Within DFT (PBE), Pd2Au3Cd2Si3 (P2/m) (remark: doubtful) is found to have an average DOS within approximately ±0.2 eV of the Fermi level of 0.352 states/eV per atom.
Within DFT (PBEsol), ErReAg$_{4}$ (F-43m, no. 216) is found to have an average DOS within approximately ±0.2 eV of the Fermi level of 1.433 states/eV per atom, a spin polarization around the Fermi energy of -70.95 % and a largest on-site spin moment of 2.543 Bohr magnetons.
Within DFT (PBE), MnFeCo2 (P2/m) (remark: doubtful) is found to have an average DOS within approximately ±0.2 eV of the Fermi level of 1.006 states/eV per atom.
Within DFT-LDA, Au$_{3}$Ge (Fm-3m, no. 225) (remark: doubtful: the result may owe much to the strain of another method's geometry) is found to have an average DOS within approximately ±0.2 eV of the Fermi level of 0.207 states/eV per atom and a Fermi-surface average of v$_{F}$ of 10.95 10⁵ m/s.
Within r2SCAN meta-GGA, Cu2TlSe2 (I4/mmm) is found to have an average DOS within approximately ±0.2 eV of the Fermi level of 0.452 states/eV per atom.
Within r2SCAN meta-GGA, PtCu$_{3}$Al$_{6}$ (Pm, no. 6) (+2% uniaxial strain along [001]) is found to have an average DOS within approximately ±0.2 eV of the Fermi level of 0.252 states/eV per atom.
Within BLYP, TaWAs2 (Pmm2) (-1.5% uniaxial strain along [001], other dimensions held) is found to have an average DOS within approximately ±0.2 eV of the Fermi level of 0.394 states/eV per atom and a Fermi-surface average of v$_{F}$ of 4.536 10⁵ m/s.
Within DFT-LDA, ZrN (P6$_{3}$/mmc, no. 194) (-1.5% biaxial strain in the (11-20) plane, other dimensions held) is found to have an average DOS within approximately ±0.2 eV of the Fermi level of 0.242 states/eV per atom, an energy difference ΔE with respect to the unstrained lattice of 11.38 meV/atom and an average of the two in-plane principal stresses (tension taken as positive) of -10.94 GPa.
RhAuPb$_{4}$ (I422, no. 97) (+1.6% uniaxial strain along [110], other dimensions held) was studied in DFT (PBE), where its average DOS within approximately ±0.2 eV of the Fermi level equals 0.529 states/eV per atom, its energy difference ΔE with respect to the unstrained lattice equals 1.867 meV/atom and its uniaxial stress σ (positive in tension) equals 1.347 GPa.
La$_{2}$CuAl (P4/mmm, no. 123) (-1.5% uniaxial strain along [001]) was studied in DFT (PBE), where its average DOS within approximately ±0.2 eV of the Fermi level equals 0.875 states/eV per atom, its Fermi-surface average of v$_{F}$ equals 3.159 10⁵ m/s, its energy difference ΔE with respect to the unstrained lattice equals 0.933 meV/atom and its uniaxial stress σ (positive in tension) equals -0.697 GPa.
Within r2SCAN meta-GGA, Mn$_{2}$CoPd (P4/mmm, no. 123) is found to have an average DOS within approximately ±0.2 eV of the Fermi level of 0.329 states/eV per atom, a Fermi-surface average of v$_{F}$ of 5.614 10⁵ m/s, a spin polarization around the Fermi energy of 26.33 % and a largest on-site spin moment of 3.729 Bohr magnetons.
Within DFT (PBEsol), FeCoPtNi (Pmmm, no. 47) is found to have an average DOS within approximately ±0.2 eV of the Fermi level of 0.728 states/eV per atom, a Fermi-surface average of v$_{F}$ of 3.407 10⁵ m/s, a spin polarization around the Fermi energy of -47.19 % and a largest on-site spin moment of 2.885 Bohr magnetons.
ordered Nb$_{0.5}$Ta$_{0.5}$Si (Pmm2, no. 25) (-3% uniaxial strain along [001], other dimensions held) was studied in SCAN, where its average DOS within approximately ±0.2 eV of the Fermi level equals 0.352 states/eV per atom and its Fermi-surface average of v$_{F}$ equals 7.528 10⁵ m/s.
Within DFT-LDA, WReSe$_{4}$ (P-6m2, no. 187) (at 2 GPa) is found to have an average DOS within approximately ±0.2 eV of the Fermi level of 0.510 states/eV per atom and a largest on-site spin moment of 0.001 Bohr magnetons.
Within DFT (PBE), antifluorite Mg2Sn (Fm-3m) (+4.5% shear strain between [001] and [110]) is found to have an average DOS within approximately ±0.2 eV of the Fermi level of 0.108 states/eV per atom, an energy difference ΔE with respect to the unstrained lattice of 4.753 meV/atom and a shear component of the stress tensor of 1.290 GPa.
Within LAK, Ti$_{6}$BSn$_{2}$ (P-62m, no. 189) is found to have an average DOS within approximately ±0.2 eV of the Fermi level of 0.600 states/eV per atom.
InBAsSb (R3m, no. 160) was studied in r2SCAN+rVV10, where its average DOS within approximately ±0.2 eV of the Fermi level equals 0.324 states/eV per atom and its Fermi-surface average of v$_{F}$ equals 9.283 10⁵ m/s.
tetragonal Mo2B (I4/mcm) was studied in DFT (PBEsol), where its average DOS within approximately ±0.2 eV of the Fermi level equals 0.677 states/eV per atom.
CuAl7 (C2/m) was studied in r2SCAN meta-GGA, where its average DOS within approximately ±0.2 eV of the Fermi level equals 0.352 states/eV per atom.
Within DFT (PBEsol), Zr2VRu3Si3 (Amm2) (+4.5% uniaxial strain along [001], other dimensions held) is found to have an average DOS within approximately ±0.2 eV of the Fermi level of 0.657 states/eV per atom, a spin polarization around the Fermi energy of 13.01 %, an energy difference ΔE with respect to the unstrained lattice of 30.45 meV/atom and a uniaxial stress σ (positive in tension) of 14.00 GPa.
Measurements on Al (Fm-3m) find a shear modulus of 26 GPa (typical value), a Young's modulus of 70 GPa (bulk) and a Poisson's ratio of 0.34 (pure, soft). Al (Fm-3m, no. 225) was studied in r2SCAN meta-GGA, where its average DOS within approximately ±0.2 eV of the Fermi level equals 0.348 states/eV per atom, its Fermi-surface average of v$_{F}$ equals 15.40 10⁵ m/s, its Voigt–Reuss–Hill shear modulus equals 45.91 GPa, its VRH Young's modulus equals 118.3 GPa, its energy relative to hcp equals -42.08 meV/atom and its Poisson's ratio (Hill) equals 0.289.
Within r2SCAN meta-GGA, VHfCN (R3m) (-1.5% biaxial strain in the (0001) plane) is found to have an average DOS within approximately ±0.2 eV of the Fermi level of 0.411 states/eV per atom, a Fermi-surface average of v$_{F}$ of 4.253 10⁵ m/s, an energy difference ΔE with respect to the unstrained lattice of 8.951 meV/atom and an average of the two in-plane principal stresses (tension taken as positive) of -9.266 GPa.
Within rev-vdW-DF2, SbBN$_{2}$ (Pmmn, no. 59) is found to have an average DOS within approximately ±0.2 eV of the Fermi level of 0.249 states/eV per atom.
Within WC, Sc$_{3}$MoN (Pm-3m, no. 221) is found to have an average DOS within approximately ±0.2 eV of the Fermi level of 1.026 states/eV per atom.